uncovered (110) face of tungsten, surface W atom (bonded to 10 W, and to 2 C and Ru of the adsorbate; 0.1 Å above the adsorbate-free surface's top heavy atom) beside intact adsorbed RuCp2, coverage 0.88 per nm² by PBEsol ΔSCF on r²SCAN+rVV10 geometries (remark: its lab check passed, but had no case like this; partly dissociated, with a bond stretched by over 18%) => Fermi-referenced W 4f7/2 XPS binding energy calibrated to a single measured peak 31.34 eV, W 4f7/2 binding energy shift relative to the substrate peak -0.05 eV